| compound | system | theory | remark | result |
|---|---|---|---|---|
| polar orthorhombic (Pca21) Hf0.5Zr0.5O2 with Al on 6.25% of the cation sites and compensating vacancies on 1.56% of the O sites | (001) film at -2% biaxial strain, one quasi-random Hf15Zr15Al2O63 cell, single domain, axis 1 the long one and 3 along the polarization as counted from fluorite | GGA-PBEsol | not checked against measurements | elastic constant C11 399 GPa; elastic constant C22 395 GPa; elastic constant C33 416 GPa; elastic constant C23 150 GPa; elastic constant C13 126 GPa; elastic constant C12 184 GPa |
| AlN (wurtzite), Lu content 8.33% of cation sites | (0001)-oriented film at 0% biaxial strain, single Al₄₄Lu₄N₄₈ special quasirandom structure, monodomain | r²SCAN | not checked against measurements | elastic constant C11 367 GPa; elastic constant C12 139 GPa; elastic constant C13 115 GPa; elastic constant C33 330 GPa; elastic constant C44 113 GPa |
| polar o-ZrO₂ co-doped with cation-site Ta (3.12%) and anion-site N (1.56%) | cell and ions relaxed to zero stress, single Zr₃₁TaO₆₃N SQS cell, single-domain state, 1 along the long axis, 3 along P measured from the fluorite phase | HSE | not checked against measurements | elastic constant C11 350 GPa; elastic constant C22 405 GPa; elastic constant C33 401 GPa; elastic constant C23 131 GPa; elastic constant C13 99 GPa; elastic constant C12 132 GPa |
| polar orthorhombic (Pca21) ZrO2 with Gd on 6.25% of the cation sites and compensating vacancies on 1.56% of the O sites | (111) film at -1% biaxial strain, one quasi-random Zr30Gd2O63 cell, single domain, axis 1 the long one and 3 along the polarization as counted from fluorite | GGA-PBEsol | not checked against measurements | elastic constant C11 356 GPa; elastic constant C22 373 GPa; elastic constant C33 378 GPa; elastic constant C23 137 GPa; elastic constant C13 128 GPa; elastic constant C12 158 GPa |
| wurtzite-type GaN with magnesium substituted on 25% and hafnium on 25% of the cation sites | fully relaxed, single Ga₂₄Mg₁₂Hf₁₂N₄₈ SQS, single domain | r²SCAN | not checked against measurements | elastic constant C11 259 GPa; elastic constant C12 125 GPa; elastic constant C13 112 GPa; elastic constant C33 180 GPa; elastic constant C44 77 GPa |
| O-doped wurtzite AlN with O on 6.25% of anion sites and charge-compensating vacancies on 2.08% of cation sites | Al₄₇N₄₅O₃ periodic cell, no epitaxial constraint, relaxed lattice, free of domain walls | r²SCAN+rVV10 | not checked against measurements | elastic constant C11 391 GPa; elastic constant C12 135 GPa; elastic constant C13 105 GPa; elastic constant C33 365 GPa; elastic constant C44 117 GPa |
| Al₀.₆₇Sc₀.₃₃N (wurtzite), Ga content 16.7% of cation sites | (0001)-oriented film at 0% biaxial strain, single Al₂₄Sc₁₆Ga₈N₄₈ special quasirandom structure, monodomain | LDA | not checked against measurements | elastic constant C11 305 GPa; elastic constant C12 157 GPa; elastic constant C13 138 GPa; elastic constant C33 200 GPa; elastic constant C44 94 GPa |
| polar o-HfO₂ co-doped with cation-site V (3.12%) and anion-site N (1.56%) | cell and ions relaxed to zero stress, single Hf₃₁VO₆₃N SQS cell, single-domain state, 1 along the long axis, 3 along P measured from the fluorite phase | r²SCAN+rVV10 | not checked against measurements | elastic constant C11 361 GPa; elastic constant C22 399 GPa; elastic constant C33 396 GPa; elastic constant C23 123 GPa; elastic constant C13 98 GPa; elastic constant C12 131 GPa |
| wurtzite-type AlN with magnesium substituted on 12.5% and silicon on 12.5% of the cation sites | fully relaxed, single Al₃₆Mg₆Si₆N₄₈ SQS, single domain | HSE | not checked against measurements | elastic constant C11 380 GPa; elastic constant C12 135 GPa; elastic constant C13 107 GPa; elastic constant C33 350 GPa; elastic constant C44 115 GPa |
| polar orthorhombic (Pca21) Hf₀.₅Zr₀.₅O₂ with Ba on 3.12% of the cation sites and compensating vacancies on 1.56% of the O sites | cell and ions relaxed to zero stress, single Zr₁₆Hf₁₅BaO₆₃ SQS cell, single-domain state, 1 along the long axis, 3 along P measured from the fluorite phase | LDA | not checked against measurements | elastic constant C11 393 GPa; elastic constant C22 366 GPa; elastic constant C33 363 GPa; elastic constant C23 123 GPa; elastic constant C13 125 GPa; elastic constant C12 155 GPa |
| polar orthorhombic (Pca21) ZrO2 with Ca on 3.12% of the cation sites and compensating vacancies on 1.56% of the O sites | (001) film at -3% biaxial strain, one quasi-random Zr31CaO63 cell, single domain, axis 1 the long one and 3 along the polarization as counted from fluorite | r²SCAN | not checked against measurements | elastic constant C11 436 GPa; elastic constant C22 373 GPa; elastic constant C33 413 GPa; elastic constant C23 156 GPa; elastic constant C13 142 GPa; elastic constant C12 210 GPa |
| wurtzite Al0.75Sc0.25N with Ga on 16.7% of the cation sites | (0001) film at +1% biaxial strain, one quasi-random Al28Sc12Ga8N48 cell, single domain | GGA-PBEsol | not checked against measurements | elastic constant C11 296 GPa; elastic constant C12 135 GPa; elastic constant C13 122 GPa; elastic constant C33 215 GPa; elastic constant C44 98 GPa |
| wurtzite-type GaN with magnesium substituted on 4.17% and hafnium on 4.17% of the cation sites | fully relaxed, single Ga₄₄Mg₂Hf₂N₄₈ SQS, single domain | LDA | not checked against measurements | elastic constant C11 344 GPa; elastic constant C12 138 GPa; elastic constant C13 107 GPa; elastic constant C33 368 GPa; elastic constant C44 90 GPa |
| ZnO (wurtzite), Ca content 8.33% of cation sites | (0001)-oriented film at -3% biaxial strain, single Zn₄₄Ca₄O₄₈ special quasirandom structure, monodomain | r²SCAN | not checked against measurements | elastic constant C11 199 GPa; elastic constant C12 131 GPa; elastic constant C13 122 GPa; elastic constant C33 251 GPa; elastic constant C44 28 GPa |
| cation-codoped polar orthorhombic ZrO₂ containing In (3.12% of cation sites) and Ta (3.12% of cation sites) | cell and ions relaxed to zero stress, single Zr₃₀InTaO₆₄ SQS cell, single-domain state, 1 along the long axis, 3 along P measured from the fluorite phase | HSE | not checked against measurements | elastic constant C11 336 GPa; elastic constant C22 399 GPa; elastic constant C33 392 GPa; elastic constant C23 129 GPa; elastic constant C13 95 GPa; elastic constant C12 129 GPa |
| polar orthorhombic (Pca21) HfO₂ with Be on 3.12% of the cation sites and compensating vacancies on 1.56% of the O sites | one Hf₃₁BeO₆₃ quasi-random supercell as a single-domain (001) film, equibiaxial strain of +2%, Voigt axes set with 1 on the long axis and 3 on the polarization vector counted from the fluorite structure | r²SCAN | not checked against measurements | elastic constant C11 197 GPa; elastic constant C22 351 GPa; elastic constant C33 335 GPa; elastic constant C23 96 GPa; elastic constant C13 47 GPa; elastic constant C12 58 GPa |